Simulation summary

According to PET-OMat-S (machine-learned potential), CsSnI₂Br perovskite (P4/mmm) (remark: doubtful: the cell and its end members may not have kept one structure) has an E_mix (ref. CsSnI₃ and CsSnBr₃, both Pm3̄m) of 3.095 meV per atom.